r2SCAN gives Sc migration by the vacancy mechanism in Ru2Al3 [I4/mmm] (on Al's site, paired with a vacancy of Al) a Bader charge of Sc (at the transition state) of 1.41 e, a magnetic moment of Sc (at the transition state) of 0 μB, a relaxation volume (at the transition state) of 0.7 Å³, a shortest Sc-Ru distance (at the transition state) of 2.56 Å and a shortest Sc-Al distance (at the transition state) of 2.69 Å.